First-principles data

## clean Cu(111) surface, reaction [C2H2N3]* + Ru(tmm)(CO)3 → [C2H2N3]Ru(tmm)(CO)2* + CO (Ru(tmm)(CO)3 = tricarbonyl(trimethylenemethane)ruthenium) at a full inhibitor layer of 1,2,4-triazole (bound by triazole → C2H2N3* + ½ H2; 5.4 per nm²), less one molecule per cell,, 10 Pa gas pressure, 1.48 nm² cell
transition-state theory on optB88-vdW//r²SCAN+rVV10 results
remark: not checked against measurements; a spectator ligand has slipped on or left its metal; an unconfirmed saddle; its electronic state is in doubt; the top may be a constrained point on the way into the layer; with estimated vibrations
Arrhenius activation energy at 250 °C, relative to the adsorbed state: 1.36 eV
log10 k_fwd (k_fwd in s⁻¹, adsorbed reactant) at 250 °C: -0.5
log10 of the back-reaction rate constant in s⁻¹ at 250 °C: 6.3
log10 of the probability of reaction per gas-surface collision at 250 °C: -12.3

## β-Si3N4(0001) with 6.0 OH and 6.0 NH per nm², carrying the product of O-H* + Ru(EtCp)(NC4H4) → O-Ru(EtCp)* + pyrrole, reaction Ru(EtCp)* + H2 → RuH(EtCp)* + H* (with that H on an atom that held the fragment), 10 Pa gas pressure, 1.50 nm² cell
transition-state theory on r²SCAN+rVV10 results
remark: not checked against measurements; the slab has a lower form
Arrhenius activation energy at 250 °C, relative to the adsorbed state: 0.99 eV
log10 of the pre-exponential factor for the reaction from the adsorbed state in s⁻¹ at 250 °C: 12.9
log10 k_fwd (k_fwd in s⁻¹, adsorbed reactant) at 250 °C: 3.4
log10 of the back-reaction rate constant in s⁻¹ at 250 °C: 8.8
log10(forward TOF / s⁻¹) at 250 °C, without the back reaction: -1.6

## 0.50 ML O/W(110) in the (2×1) phase (3-fold hollow sites), reaction Ru(tmm)(CO)3 → Ru(tmm)(CO)2* + CO* (Ru(tmm)(CO)3 = tricarbonyl(trimethylenemethane)ruthenium) at a full inhibitor layer of aniline (bound by aniline → C6H6N* + ½ H2; 3.5 per nm²), 10 Pa gas pressure, 1.70 nm² cell
transition-state theory on r²SCAN+rVV10 results
remark: not checked against measurements; from a constrained structure, not a true saddle; with estimated vibrations
Arrhenius activation energy at 250 °C, relative to the adsorbed state: 4.06 eV
log10 of the pre-exponential factor for the reaction from the adsorbed state in s⁻¹ at 250 °C: 11.0
log10 k_fwd (k_fwd in s⁻¹, adsorbed reactant) at 250 °C: -28.1
log10 of the probability of reaction per gas-surface collision at 250 °C: -42.2

## Cu2O(100) with 5.6 bridging OH per nm² (a model of copper's native oxide), carrying the product of Mo(cht)(CO)3 → Mo(cht)(CO)2* + CO, reaction Mo(cht)(CO)2* + H2 → Mo(cht)(CO)2(H2) (which leaves the surface), 10 Pa gas pressure, 1.43 nm² cell
transition-state theory on HSE06-D3(BJ)//r²SCAN+rVV10 results
remark: not checked against measurements; the reference surface relaxed to a lower form
Arrhenius activation energy at 250 °C, relative to the adsorbed state: 0.90 eV
log10 k_fwd (k_fwd in s⁻¹, adsorbed reactant) at 250 °C: 2.9
log10 of the back-reaction rate constant in s⁻¹ at 250 °C: 8.3
Arrhenius activation energy for desorption of the gaseous product at 250 °C: 0.82 eV
log10(k_des/s⁻¹) of the gaseous product at 250 °C: 9.7
log10 of the probability of reaction per gas-surface collision at 250 °C: -9.4

## clean Ru(0001) surface, reaction Co(CO)3(NO) → Co(CO)2(NO)* + CO* at a full inhibitor layer of (dimethylamino)trimethylsilane (bound by SiMe3(NMe2) → SiC5H14N* + ½ H2; 1.9 per nm²), 10 Pa gas pressure, 1.57 nm² cell
transition-state theory on rev-vdW-DF2//r²SCAN+rVV10 results
remark: not checked against measurements; from a constrained structure, not a true saddle; the inhibitors move aside, over an unknown barrier; the top may be a constrained point on the way into the layer; with estimated vibrations
Arrhenius activation energy at 250 °C, relative to the adsorbed state: 0.56 eV
log10 k_fwd (k_fwd in s⁻¹, adsorbed reactant) at 250 °C: 5.2
log10 of the back-reaction rate constant in s⁻¹ at 250 °C: -19.7
log10 of the probability of reaction per gas-surface collision at 250 °C: -9.4

## clean Mo(110) surface, reaction InCp → In* + C5H5* (InCp = (cyclopentadienyl)indium) at a full inhibitor layer of aniline (bound by aniline → C6H6N* + ½ H2; 2.6 per nm²), less one molecule per cell,, 10 Pa gas pressure, 1.54 nm² cell
transition-state theory on optB88-vdW//r²SCAN+rVV10 results
remark: not checked against measurements; with estimated vibrations
Arrhenius activation energy at 250 °C, relative to the adsorbed state: 0.61 eV
log10 k_fwd (k_fwd in s⁻¹, adsorbed reactant) at 250 °C: 7.3
log10 of the back-reaction rate constant in s⁻¹ at 250 °C: 9.1
log10(forward TOF / s⁻¹) at 250 °C, without the back reaction: 4.2

## a-SiO2 slab with 4.1 surface OH per nm², reaction O-H* + AlHMe2 → O-AlHMe* + CH4 (AlHMe2 = hydridodimethylaluminium) at a full inhibitor layer of (dimethylamino)trimethylsilane (bound by SiMe3(NMe2) + H* → SiC3H9* + C2H7N; 2.8 per nm²), less one molecule per cell,, 10 Pa gas pressure, 1.45 nm² cell
transition-state theory on r²SCAN+rVV10 results
remark: not checked against measurements; one patch of a glass that a learned potential made; the slab has a lower form; with estimated vibrations
Arrhenius activation energy at 250 °C, relative to the adsorbed state: 0.63 eV
log10 of the pre-exponential factor for the reaction from the adsorbed state in s⁻¹ at 250 °C: 13.2
log10 k_fwd (k_fwd in s⁻¹, adsorbed reactant) at 250 °C: 7.2
log10 of the back-reaction rate constant in s⁻¹ at 250 °C: -10.8
Arrhenius activation energy for desorption of the gaseous product at 250 °C: 0.09 eV
log10 of the pre-exponential factor for product desorption in s⁻¹ at 250 °C: 12.9

## a-Al2O3 slab with 7.2 surface OH per nm², reaction O-H* + MoO2(acac)2 → O-MoO2(acac)* + Hacac (MoO2(acac)2 = bis(acetylacetonato)dioxomolybdenum) at a full inhibitor layer of acetic acid (bound by AcOH + OH* → C2H3O2* + H2O; 5.4 per nm²), less one molecule per cell,, 10 Pa gas pressure, 1.11 nm² cell
transition-state theory on optB88-vdW//r²SCAN+rVV10 results
remark: not checked against measurements; one patch of a glass that a learned potential made; the inhibitors move aside, over an unknown barrier; the reference layer relaxed to a lower form; the slab has a lower form; with estimated vibrations
Arrhenius activation energy at 250 °C, relative to the adsorbed state: 2.43 eV
log10 k_fwd (k_fwd in s⁻¹, adsorbed reactant) at 250 °C: -13.2
log10 of the back-reaction rate constant in s⁻¹ at 250 °C: 9.6
log10 of the probability of reaction per gas-surface collision at 250 °C: -18.9